Calculated properties

1. thermally activated (plasma-free) ALD of NbSi2 on NbSi2(10-12) with Si termination, exposures in the order Nb(CH3)3Cl2, SiHCl3, H2, doses: 10 Pa for 2 s then 100 Pa for 10 s then 100 Pa for 10 s, with 5 s purges: a mean-field microkinetic model on r²SCAN+rVV10//rev-vdW-DF2 (worse than guessing on published processes) (remark: this model missed its lab check; the model has no sink for the precursor's carbon, so any that stays limits growth; some by-products' volatility is assumed; saturation is unsure, as dense layers rebuild the surface; no growth of NbSi2, with solid NbC favoured; that may be false, as this functional puts deposition too far uphill; not yet steady) net growth per cycle (GPC) of Nb at 200 °C -0.059 atoms/nm², net growth per cycle (GPC) of Si at 200 °C -0.12 atoms/nm²